Simulation summary

r²SCAN+SOC run on BaMgAu2Ga (space group I-4m2), (100) surface, 4.4 Å film finished: calculated band gap = 0.00 eV
SG4 run on Y3Sc7 (space group C2/m) finished: calculated band gap = 0.00 eV
HSE06 run on trigonal HfZrN (space group P3m1) finished: calculated band gap = 0.00 eV
rev-vdW-DF2 run on triclinic ZrS2IBr (space group P-1) finished: calculated band gap = 1.27 eV
r²SCAN run on tetragonal Rh3Cu(100) (space group I4/mmm), 3.7 Å thick layer finished: calculated band gap = 0.00 eV
r²SCAN run on hexagonal Sc3FeGa3Sn2(10-10) (space group P-62m), 6.0 Å thick layer finished: calculated band gap = 0.00 eV
HSE06 run on CmCl3 (space group P63/m), (0001) surface, 4.1 Å film finished: calculated band gap = 6.14 eV
HSE06 run on orthorhombic IrIn2O6(001) (space group Pnnm), 8.7 Å thick layer finished: calculated band gap = 0.00 eV
PBEsol run on rhombohedral CoPt2Cu(11-20) (space group R-3m), 13.4 Å thick layer finished: calculated band gap = 0.00 eV
HSE06 run on tetragonal Ti3Bi(100) (space group I4/mcm), 10.7 Å thick layer finished: calculated band gap = 0.00 eV; vs experimental value: bulk Ti3Bi (phase not stated): band gap 0 eV (a metal, no gap)
HSE06 run on ZrCrTa2C4 (space group C2/m) finished: calculated band gap = 0.00 eV
HSE12s run on L12 MnPt3 (space group Pm-3m) finished: calculated band gap = 0.00 eV
HSE12 run on Zn2Cr3AlSe8 (space group R-3m) finished: calculated band gap = 1.67 eV
HSE06 run on monoclinic Ag8Zn2Ga (space group C2/m) finished: calculated band gap = 0.00 eV
HSE03 run on Sn3Se2S4, freestanding sheet finished: calculated band gap = 1.88 eV
PBEsol run on tetragonal CaFeCoC2 (space group I-4m2) finished: calculated band gap = 0.00 eV
HISS run on Sr4Ca3Au2 (space group C2/m) finished: calculated band gap = 0.00 eV
DD-r²SCANH run on tetragonal Sr2SiO4 (strontium orthosilicate) (space group I4/mmm) finished: calculated band gap = 6.99 eV
r²SCAN+D3(BJ) run on monoclinic ordered Zr0.5Ti0.5I2 (space group Cm) (remark: doubtful: the gap is so narrow that the bands may be crossed or inverted) finished: calculated band gap = 0.14 eV
HSE06 run on tetragonal Sc2Cu2Sn(101) (space group P4/mbm), 9.3 Å thick layer finished: calculated band gap = 0.00 eV
HSE06 run on monoclinic Sc6Sb3AsSe2 (space group C2/m) finished: calculated band gap = 0.00 eV
BLYP run on orthorhombic SrCaInN(110) (space group Cmcm), 10.6 Å thick layer finished: calculated band gap = 0.00 eV
HSEsol+SOC run on monoclinic Cu4In2SnSb (space group Pm) finished: calculated band gap = 0.00 eV
r²SCAN run on orthorhombic K4Au4Se7S (space group Imm2) finished: calculated band gap = 1.05 eV